## 1L WSe2 covered by amorphous HfO2, Se vacancy with added 2 F (charge 0; 1.3 Å into the monolayer WSe2 from the interface; nearest its centre are F at 1.0 Å, F at 1.4 Å and W at 2.6 Å) in a stack
PBEsol on HSE06+D3(BJ) geometries results
remark: atoms' shifts narrowly missed their lab check; one small model of the interface
initial-state shift in the 4f binding energy of one tungsten atom caused by the defect centered 2.6 Å away: 0.50 eV
initial-state shift in the 4f binding energy of one tungsten atom caused by the defect centered 2.8 Å away: 0.52 eV
initial-state shift in the 3d binding energy of one selenium atom caused by the defect centered 3.0 Å away: 0.10 eV
initial-state shift in the 4f binding energy of one tungsten atom caused by the defect centered 3.0 Å away: 0.48 eV
initial-state shift in the 3d binding energy of one selenium atom caused by the defect centered 3.1 Å away: 0.15 eV
initial-state shift in the 4f binding energy of one hafnium atom caused by the defect centered 3.1 Å away: -0.58 eV